First-principles data

Within HISS, C38H52N2Se2 (P-1) is found to have a calculated smallest direct gap of 2.549 eV.